With r2SCAN, we obtain for the substitutional Co-Ti pair (both on Cu sites) in Cu [#225] (108-site supercell, 2.48 Å apart, on lattice sites 2.53 Å apart, sharing 4 host neighbours, antiparallel moments) a relaxation volume change ΔV$_{rel}$ on pairing of -0.9 Å3, a greatest distance moved by a host atom of 0.06 angstrom, a q$_{Bader}$(Co) of 0.00 e, a shortest Co-Cu interatomic distance of 2.53 angstrom, a distance of the cobalt atom from its nominal lattice position of 0.01 angstrom and a q$_{Bader}$(Ti) of 1.38 e.
With ωB97M-V//r2SCAN+rVV10, we obtain for the reaction CH3* + H* → CH4(g) (recombinative desorption) at two bonded surface atoms (In-CH3 and As-H) on otherwise adsorbate-free GaAs(110) surface (1.35 nm² cell) (remark: r2SCAN+rVV10 missed its lab check on barriers; a higher saddle may lie on the way) an E$_{act}$ of 1.85 eV and a reverse activation energy from the adsorbed products of 2.39 eV.
Calculations on wurtzite AlN with Ca on 8.33% of the cation sites and Zr on 8.33% of the cation sites ((0001) film at +1% biaxial strain, one quasi-random Al40Ca4Zr4N48 cell, lowest unconstrained path found for polarization reversal in 48 formula units) with HSE06 on r2SCAN+rVV10 geometries yield a calculated band-gap energy (at the transition state) of 3.5 eV.
With r2SCAN ΔSCF on r2SCAN+rVV10 geometries, we obtain for a C atom (in C3H7Cl2Si; bonded to 3 H and C) of reacted Si(nPr)Cl3 (split into C3H7Cl2Si (on Cu and O) and Cl (on Cu)) on bare Cu$_{2}$O(111) surface (coverage 0.81 per nm²) (remark: not checked against measurements; another termination may be more stable; the surface is metastable, as it has a lower form; includes a rearrangement of the slab; other products may be lower) a core-level C 1s binding-energy shift (relative to C bonded to 3 H and C in gaseous Si(nPr)Cl3) of -1.07 eV, an initial-state part of the C 1s shift (relative to C bonded to 3 H and C in gaseous Si(nPr)Cl3) of 0.82 eV and a final-state (screening) part of the C 1s shift (relative to C bonded to 3 H and C in gaseous Si(nPr)Cl3) of -1.89 eV.
With harmonic transition-state theory on RPBE//rev-vdW-DF2, we obtain for the reaction SiCl$_{3}$N(C(CH$_{3}$)(NCH$_{3}$))(CH$_{3}$)* ⟶ SiCl$_{2}$N(C(CH$_{3}$)(NCH$_{3}$))(CH$_{3}$)* + Cl* on a NiSi(010) slab terminated by Ni and Si (cell axes ordered b < a < c) (remark: a lower, chelated state may have been missed; may include a sideways shift of the top layer, which this method favours; the saddle is mainly another motion than the bond's breaking) a base-10 logarithm of the forward reaction rate constant in s⁻¹ at 200 °C of 2.5, a base-10 logarithm of the forward reaction rate constant in s⁻¹ at 300 °C of 4.3 and a base-10 logarithm of the forward reaction rate constant in s⁻¹ at 400 °C of 5.5.
With PBEsol, we obtain for antisite disorder in Ru2Al3 [I4/mmm] (long-range order parameter 0.00, where 1 is ordered and 0 random, begun with parallel moments) (remark: the lattice partly rebuilt itself on relaxing; a cell changed shape, which a film might not allow; relaxed without spin) a crystal density of 6.66 g cm⁻³ and a volume change relative to the perfect crystal with the same number of lattice sites (uncertainty at least 0.5 percentage points) of 4.7 %.
With r2SCAN, we obtain for a defect pair of an aluminum dopant on a lanthanum site and a nitrogen dopant on an oxygen site (AlLa–NO) in hexagonal La$_{2}$O$_{3}$ [#164] (charge +4, at a 4-fold site of O, C1 symmetry, local vibrational mode: the 3rd highest of 6, mainly a stretch of O-Al) a mode kinetic energy fraction on the defect Al of 0.44, a fraction of the mode's kinetic energy on one O atom 1.75 Å from the defect Al atom of 0.42, a fraction of the mode's kinetic energy on one O atom 1.77 Å from the defect Al atom of 0.11 and an angle between the c axis and the displacement of the defect Al atom of 78 degrees.
Calculations on the reaction Ni(CH2CHCH2)2* → Ni(CH2CHCH2)* + CH2CHCH2* on Al/Ni-terminated NiAl(110) precovered with 5.3 C2H5 per nm² (0.94 nm² cell) with RPBE//rev-vdW-DF2 (remark: the layer has a lower arrangement that the search missed; the layer rearranges into a higher form than its reference, and a lower one may exist; the reactant is unbound in this method, so this means little) yield an E$_{a}$ from the adsorbed reactant of 3.27 eV.
With r2SCAN on HSE06 geometries, we obtain for Be on Ga's site next to interstitial Li in beta-Ga2O3 [C2/m] (charge +1, spin 1/2, on the Ga site with 4 O at a mean 1.84 Å, about Cs symmetry, nucleus: Ga with 6 O at 1.91 to 2.08 Å, 2.08 Å from the atom with the most spin, mean of 2 alike) a ⁶⁹Ga quadrupole coupling constant of -10.1 MHz and an integrated spin magnetization in the atom's Voronoi volume of -0.006 electrons.
With rev-vdW-DF2//r2SCAN+rVV10, we obtain for the reaction Co* + 2 HCl(g) + PMe3(g) → Co vacancy holding 2 H + CoCl2(PMe3)(g) at a top Co atom (originally bonded to 5 O) on bare CoO(100) surface (1.42 nm² cell) (remark: not checked against measurements; a structure isn't fully relaxed; another spin state is close in energy; its electronic state is in doubt) an overall reaction energy, normalised to the number of atoms removed of -2.01 eV.
Calculations on (Sb, Li) co-doped TiO$_{2}$ in the α-PbO$_{2}$ structure (3 Sb and 1 Li on Ti sites per 16 f.u.) (lowest arrangement found, stress-free, space group C2) with r2SCAN+rVV10 (remark: not checked against measurements; the α-PbO2-type cell's phonons weren't tested) yield a smallest lattice constant of 4.564 angstrom, a length of the intermediate cell axis of 4.941 angstrom, a max(a, b, c) of 5.533 angstrom, a volume per formula unit of 31.19 Å3 and a maximum atomic offset with respect to the ideal structure of 0.15 angstrom.
With r2SCAN+rVV10 on rev-vdW-DF2 geometries, we obtain for an ordered monolayer of the alcohol C8H18O (R-OH → RO* + ½ H2, R = octyl) on pristine Ag(111) (5.56 molecules per nm², 2 per cell) (remark: this kind of calculation missed its lab check; such changes were mostly too negative) a work-function modification Δϕ due to the coating of -0.65 eV.
With HSE06, we obtain for a titanium dopant on an yttrium site (TiY) in cubic Y$_{2}$O$_{3}$ (on the Y site with 6 O neighbours at a mean 2.28 Å, net spin 0 μB at charge +1 and 1 μB at charge 0) (remark: such barriers missed their lab check, and real ones can be far lower) a classical barrier for electron capture at charge state +1 (configuration-coordinate diagram) of 0.12 eV and a nonradiative electron capture barrier in the Marcus approximation, charge state +1 before capture of 0.11 eV.
With r2SCAN, we obtain for an In atom (with a share of the trapped electrons; neighbours O at 2.18, 2.29, 2.35 and 2.51 Å; nearest metal Zn at 2.63 Å; 2.6 Å from the defect) at interstitial H (charge -1; as a hydroxyl; nearest metals Zn at 2.5 Å, In at 2.5 Å, Zn at 2.5 Å, In at 2.6 Å and Zn at 2.6 Å) in InGaZnO$_{4}$ quenched into the amorphous state at 3 K ps⁻¹ (remark: not checked against measurements; a learned potential made the glass; it may ionize in a larger cell; metals trap two of the electrons, and in HSE06 such forms are almost never as stable as charge +1; includes a lasting rearrangement of the glass; without the cell's charged background, about 0.2 eV higher per unit of positive charge; with the core hole its sign may differ) an initial-state chemical shift of the In 1s binding energy from its mean in the defect-free film of 0.26 eV and an initial-state chemical shift of the In 1s XPS binding energy from the same atom's defect-free value of -0.07 eV.
Calculations on the gas-phase EI fragmentation pathway SbH$_{2}$(NiPr$_{2}$) + e⁻ → SbH(NiPr$_{2}$) + H⁺ + 2e⁻ with B2GP-PLYP-D3(BJ)//ωB97X-D3(BJ) (remark: not checked against measurements) yield a thermochemical onset at 0 K of 16.07 eV.
With LAK on r2SCAN geometries, we obtain for tantalum-doped rutile GeO$_{2}$ (P42/mnm), 6.25% Ge-site substitution, 2.2×10²¹ cm⁻³ (periodic array of neutral dopants, at the undoped r2SCAN lattice, no spin-orbit coupling) (remark: not checked against measurements) a calculated majority-spin in-gap impurity band centroid above the valence band edge of 3.13 eV, a calculated energy of the in-gap impurity band bottom in the majority-spin channel with respect to the valence band edge of 2.99 eV, a calculated top of the spin-up (majority) in-gap impurity band, referenced to the valence band top of 3.21 eV, an electron filling of the in-gap majority-spin dopant band of 99 %, a Ta contribution to the majority-spin impurity band in the band gap of 77 % and a contribution of the atoms neighboring Ta to the majority-spin in-gap impurity band of 4 %.